{"compound": "Mn2Ru5RhGa4", "space_group": "Cm", "method": "r²SCAN", "remark": "not the ground state", "net spin moment [μ_B/atom]": 0.48}
{"compound": "Cd3STe2", "space_group": "Imm2", "system": "neutral sulfur vacancy, 30-atom supercell", "method": "HSE06", "calculated largest gap near EF [eV]": 1.815, "calculated HOMO-LUMO gap [eV]": 1.815}
{"compound": "ordered Hf0.75Zr0.25S1.5Se0.5", "space_group": "Pm", "system": "neutral hafnium vacancy (site 3 of 3), 24-atom supercell", "method": "r²SCAN+SOC", "calculated largest gap near EF [eV]": 1.105, "calculated HOMO-LUMO gap [eV]": 1.105}
{"compound": "LaGe5", "space_group": "Immm", "system": "aluminum dopant on a germanium site (10-fold site), site fraction 1/20", "method": "r²SCAN", "unit-cell edge length a [Å]": 3.960, "unit-cell edge length b [Å]": 6.364, "cell length c [Å]": 10.05, "mean distance between the dopant and its 10 nearest neighbours [Å]": 2.954, "relative change in volume per atom [%]": -0.344}
{"compound": "HfTi2VO8", "space_group": "Cm", "system": "neutral O vacancy (site 8 of 8), 36-atom cell", "method": "HISS", "calculated largest gap near EF [eV]": 3.062, "calculated HOMO-LUMO gap [eV]": 3.062, "total spin magnetic moment of the cell [Bohr magnetons]": 5, "largest on-site spin moment [Bohr magnetons]": 1.550}
{"compound": "MnRuFeAl", "space_group": "R3m", "system": "neutral ruthenium antisite on the manganese site, 32-atom supercell, elemental reference states", "method": "HSE06", "remark": "doubtful: it includes the strain energy of another functional's geometry", "energy of formation [eV]": 0.17}
{"compound": "Mg2Zn5FeSe4Te4", "space_group": "P3m1", "system": "intermediate defect pair", "method": "PBEsol", "total spin magnetic moment of the cell [Bohr magnetons]": 8, "largest on-site spin moment [Bohr magnetons]": 3.244}
{"compound": "Ni5GeAs2(001) surface", "space_group": "Immm", "system": "16.8-Å-thick slab", "method": "vdW-DF3-opt2", "density of states within about 0.2 eV of the Fermi energy [states/eV per atom]": 0.600}